{"formula": "MoGe", "sg": "P2_13, cubic", "xc": "r2SCAN", "volume per atom [Å3/atom]": 15.4}
{"formula": "NaRuPb2O6", "sg": "P21/c", "case": "(001) surface, 8.1 Å film", "xc": "SevenNet-l3i5 (machine-learned potential)", "remark": "doubtful: the cells may differ in a second way, such as a distortion that only some of them made, so their differences needn't come from the stated change", "surface energy γ [J m⁻²]": 0.37}
{"formula": "BaPd3Ga4", "sg": "P4/mmm", "case": "Au substituting for Pd (8-fold site), 8.33% Au", "xc": "HSE03", "density of electronic states g(E) within roughly 0.4 eV on either side of the Fermi level [states/eV per atom]": 0.386}
{"formula": "Pb2CdSeTe2(110) slab", "sg": "C2/m, monoclinic", "case": "8.3 Å film", "xc": "LDA", "CBM depth below vacuum [eV]": 3.77}
{"formula": "Ba5Pt2In", "sg": "Fmmm, orthorhombic", "case": "neutral V_In center, 32-atom cell, from the pure elements", "xc": "HSE06", "remark": "doubtful: it includes the strain energy of another functional's geometry", "defect formation enthalpy ΔHf [eV]": 1.41}
{"formula": "Ti2PdCu2(110) slab", "sg": "P4/nmm, tetragonal", "case": "4.5 Å film", "xc": "HSE06", "work function [eV]": 4.20}
{"formula": "RuIr3", "sg": "C2/m, monoclinic", "case": "Ni_Ir center (site 3 of 3), 1 in 24", "xc": "SevenNet-l3i5 (machine-learned potential)", "substitutional energy [eV]": 0.41}
{"formula": "Sc8Sn3GeSe4", "sg": "R-3m, rhombohedral", "xc": "PBEsol", "density of electronic states g(E) within roughly 0.4 eV on either side of the Fermi level [states/eV per atom]": 0.430, "mixing energy relative to Sc2GeSe and Sc2SnSe in the R-3m structure [meV/atom]": 16.04}
{"formula": "Ag8In", "sg": "I4/mmm, tetragonal", "xc": "r²SCAN+SOC", "calculated bandgap [eV]": 0.00}
{"formula": "Ag4Sn", "sg": "I4/m", "xc": "PET-OMat-S (machine-learned potential)", "volume per atom [Å3/atom]": 19.1}
{"formula": "SrAg2GaS4", "case": "(100) film, about 10 Å thick (on the ordered crystal's own axes), with Se for the outermost S", "xc": "PBEsol", "work function [eV]": 5.87}
{"formula": "Ba2Au4AgSi3", "sg": "P-4m2, tetragonal", "xc": "PBEsol", "density of electronic states g(E) within roughly 0.4 eV on either side of the Fermi level [states/eV per atom]": 0.410}
{"formula": "As8Te3", "sg": "C2/m, monoclinic", "case": "neutral V_As center (site 3 of 4), 33-atom cell, Te-rich", "xc": "rev-vdW-DF2", "defect formation enthalpy ΔHf [eV]": 0.48}
{"formula": "TiNb2Ga4", "sg": "I4/mmm, tetragonal", "case": "neutral V_Ga center, 28-atom cell, from the pure elements", "xc": "r²SCAN+SOC", "defect formation enthalpy ΔHf [eV]": 2.60}
{"formula": "Y8C3NS4", "sg": "R-3m, rhombohedral", "case": "Te_S center (site 2 of 2), 1 in 8", "xc": "MACE-MPA-0 (machine-learned potential)", "substitutional energy [eV]": 2.45}
{"formula": "BaCaCuO3", "sg": "P-1, triclinic", "case": "Rb_Ba center, 1 in 6", "xc": "HISS", "density of electronic states g(E) within roughly 0.4 eV on either side of the Fermi level [states/eV per atom]": 0.077}